Simulation summary

Formula, Case, Method, Remark, "ν_imag of O, frozen host, lowest of three modes [cm⁻¹]", "O vibrational frequency (host atoms fixed, middle of three modes) [cm⁻¹]", Oxygen vibrational wavenumber in the fixed host (highest of three modes) [cm⁻¹]
excess oxygen atom in a-W₆₄B₂₀N₁₆, "highest transition state along the easiest infinite diffusion path in a single cell, W neighbor distances 1.97/2.03/2.18 Å", r2SCAN, a learned potential made the glass, 248, 520, 571